Computed values

Within PET-MAD-S 1.6 (machine-learned potential), Ga4P3As [Amm2] (+1.5% uniaxial strain along [100]) is found to have an average volume per atom of 21.0 Å3/atom.

Within LDA, MnMgCl2Br2 [C2/m] is found to have an average volume per atom of 22.4 Å3/atom.

ordered Sc₀.₇₅In₀.₂₅N [C2/m] (+0.75% biaxial strain in the (001) plane) was studied in PBE, where its average volume per atom equals 12.0 Å3/atom.

beta-pyrochlore CsW₂O₆ was studied in PBEsol, where its average volume per atom equals 15.4 Å3/atom.